DFT results

InTa₄C₂As (space group P6̄m2) | r²SCAN | interband ε2 (3 eV) 16 | interband ε2 (5 eV) 12
Ga₂WZr₆ (space group P6̄2m) | r²SCAN | volume 20.9 Å³ per atom
Ni₃FeCa₂Ge₄ (space group P4̄m2) | r²SCAN | largest spin moment within a sphere 2.62 μB
ScHo₃O₆ (space group R3̄) | r²SCAN | hole mass (in the ab plane) 4.5 m_e | hole mass (along c) 11 m_e
C₁₁H₁₀ClNO₃ (space group P2₁) | r2SCAN+rVV10 | electron mass (at 7° from c) 6.7 m_e | electron mass (along b) 7.3 m_e | electron mass (at 7° from the normal to the bc plane) 19 m_e
Rh₂ScSr (space group P4/mmm) | r²SCAN | mean Bader basin volume (Sr) 17.4 Å³ | mean Bader basin volume (Sc) 10.3 Å³ | mean Bader basin volume (Rh) 25.2 Å³
YCa₃ (space group P6̄m2) | r²SCAN | volume 39.9 Å³ per atom
SrAg4Ge2 (space group Cmmm) | r²SCAN | plasma frequency 5.62 eV | rms Fermi velocity 8.76 ×10⁵ m/s | resistivity times mean free path 14.3 ×10⁻¹⁶ Ω m² | lowest plasma frequency 4.91 eV | highest plasma frequency 6.64 eV | resistivity times mean free path along best axis 11.4 ×10⁻¹⁶ Ω m²
ZnCu₂Rh (space group I4̄m2) | r²SCAN | mean Bader charge (Rh) -0.52 e | mean Bader charge (Cu) 0.08 e | mean Bader charge (Zn) 0.37 e
Bi₂Ti₆N (space group P3̄m1) | r²SCAN | permittivity at 633 nm (ε1) 1.0 | permittivity at 633 nm (ε2) 19
Ti₃RhSe₆ (space group R3̄) | r²SCAN | mean Bader basin volume (Rh) 15.8 Å³ | mean Bader basin volume (Ti) 9.8 Å³ | mean Bader basin volume (Se) 25.6 Å³
Sn₄TaTi (space group I4/mcm) | r²SCAN | unscreened plasma energy of free electrons 3.64 eV | least unscreened plasma energy over polarisations 3.30 eV | lowest plasmon 15.80 eV | sunlight absorbed by an opaque piece 44 % | daylight through a 10 nm film 25 % | width of hyperbolic range 0.00 eV
Zn₅AuPd (space group P4/mmm) | r²SCAN | mean Bader charge (Pd) -0.80 e | mean Bader charge (Au) -0.88 e | mean Bader charge (Zn) 0.34 e
Cu3Mn(SeO3)4 (space group P-1) | r2SCAN+U | formation energy -0.99 eV per atom
RuCaBa₃O₆ (space group R3̄c) | r²SCAN | electron mass (in the ab plane) 8.1 m_e | electron mass (along c) 12 m_e
FeNa₂GeCl₆ (space group P1) | r2SCAN+U | volume 23.7 Å³ per atom
C₉H₉F₃N₄O₄ (space group P1̄) | r2SCAN+rVV10 | electrons per atom (filled shells, N 2p) 3.3 | band centre from the valence band top (filled shells, N 2p) -5.37 eV | electrons per atom (filled shells, F 2p) 5.2 | band centre from the valence band top (filled shells, F 2p) -6.01 eV
InAg₂Ba₂ (space group C2/m) | r²SCAN | permittivity at 633 nm (ε1) -4.5 | permittivity at 633 nm (ε2) 14
GaRbCs₂Br₄ (space group Imma) | r2SCAN+rVV10 shifted to the HSE06 gap | refractive index at 589 nm (along a) 1.80 | refractive index at 589 nm (along b) 1.82 | refractive index at 589 nm (along c) 1.82
CrO₅P (space group P1̄) | r2SCAN+U | net magnetic moment 0.00 μB per atom
NiY₂Te (space group R3m) | r2SCAN+rVV10 | permittivity at 633 nm (ε1) 4.3 | permittivity at 633 nm (ε2) 10
NbMo2Te4Se2 (space group R3m) | r2SCAN+rVV10 | states at the Fermi level 0.26 per eV per atom
Zr2Rh5In (space group Pbam) | r²SCAN | reflectance (450 nm) 57 % | reflectance (550 nm) 56 % | reflectance (633 nm) 55 % | reflectance (650 nm) 55 %
SnZn₃Pt₄Ba₂ (space group P4̄m2) | r²SCAN (remark: elastically unstable) | elastic constant (C11) 114 GPa | elastic constant (C12) 46.7 GPa | elastic constant (C13) 84.0 GPa | elastic constant (C33) 128 GPa | elastic constant (C44) 31.1 GPa | elastic constant (C66) -4.7 GPa